Computed values

| crystal | symmetry | method | result |
|---|---|---|---|
| Ag₂Sb₂Se₅S | Cm | PET-OMat-S (machine-learned potential) | S-wave velocity of the polycrystalline material 1.376 km s⁻¹; θ_D from elastic constants 151.6 K |
| Cs₂Mg₂Zn₆As₅P | Fmm2 | DFT-PBEsol | atomic volume 23 Å³/atom |
| Ag2TlAsS4 | I222 | DFT-PBEsol | harmonic mean of the directional hole effective masses 0.388 m0 |
| Cd₆SSe₂Te₃ | P-4m2 | AM05 | computed width of the largest electronic gap close to E_F 0.452 eV; computed E_gap (HOMO-LUMO) 0.452 eV |